Compound	Space group	Case	Theory	Remark	Result
Re3B	Cmcm	external pressure of 12 GPa	DFT (PBE)	-	longest distance from Re to its first shell of neighbours 2.228 Å; change in volume -2.998 %
ThReB4	Cmmm	+1% equibiaxial strain in (001)	r2SCAN meta-GGA	-	longest distance from Re to its first shell of neighbours 2.744 Å; strain normal to the (001) plane -0.586 %
PtReS4	P2/m	external pressure of 1 GPa	rev-vdW-DF2	-	longest distance from Re to its first shell of neighbours 2.400 Å; change in volume -2.091 %
Re3Co5	Pmm2	-	DFT (PBEsol)	-	longest distance from Re to its first shell of neighbours 2.777 Å
W2ReO9	Cmmm	-	DFT (PBE)	-	longest distance from Re to its first shell of neighbours 1.910 Å
TaReSi	Ima2	+1.5% biaxial strain in the (100) plane	r2SCAN meta-GGA	doubtful: a label or description may not fit the structure that was computed	longest distance from Re to its first shell of neighbours 3.020 Å
MoReS2Te2	Pm	external pressure of 4 GPa	PBE+D3(BJ)	-	longest distance from Re to its first shell of neighbours 2.823 Å; change in volume -6.254 %
Mo3ReS8	Imm2	-1% equibiaxial strain in (001)	PBE+D3(BJ)	-	longest distance from Re to its first shell of neighbours 2.401 Å; strain normal to the (001) plane 0.310 %
Zr4V4W3Re	C2/m	+1% uniaxial strain parallel to [100]	DFT (PBE)	-	longest distance from Re to its first shell of neighbours 2.635 Å; mean transverse strain -0.368 %
YRe2SiC	Cmcm	-	DFT (PBEsol)	-	longest distance from Re to its first shell of neighbours 1.940 Å
ScTaV2Re2	Imm2	-	DFT (PBEsol)	-	longest distance from Re to its first shell of neighbours 2.575 Å
RePtS2Te2	Imm2	-1% biaxial strain in the (100) plane	DFT (PBEsol)	-	longest distance from Re to its first shell of neighbours 2.786 Å; strain normal to the (100) plane 0.397 %